{"compound": "amorphous InGaZnO4 (cooled at 270 K/ps)", "system": "In atom (neighbours O at 2.03, 2.11, 2.14, 2.20 and 2.22 Å; nearest metal In at 3.19 Å; 4.32 Å from the defect) at an O vacancy with one H 3.0 Å away (charge 0; as H on metal; the missing O was bonded to 1 In, 1 Ga and 1 Zn; the metals nearest to the vacant site are Zn at 1.7 Å, In at 2.1 Å, Ga at 2.5 Å, Zn at 3.2 Å and Zn at 3.5 Å)", "method": "r2SCAN meta-GGA", "remark": "not checked against measurements; a learned potential made the glass; this method's Ga and In couplings were 30 to 70% too small in two measured radicals; the isotropic part lacks core polarization; this form is never the stable one in HSE06", "Fermi contact term for ¹¹⁵In [MHz]": 65.2, "principal ¹¹⁵In hyperfine coupling constant of least magnitude [MHz]": 63.5, "principal hyperfine parameter Aii of ¹¹⁵In (second largest in magnitude) [MHz]": 63.8, "¹¹⁵In HFCC (largest-magnitude principal component) [MHz]": 68.4}